Computed values

| Formula | Method | Electrons per atom (filled shells, Ta 5d) | Band centre from the valence band top (filled shells, Ta 5d) [eV] | Electrons per atom (filled shells, O 2p) | Band centre from the valence band top (filled shells, O 2p) [eV] |
|---|---|---|---|---|---|
| Dion–Jacobson Ta₂LaCsO₇ | DFT (r2SCAN) | 2.4 | -3.62 | 4.9 | -2.25 |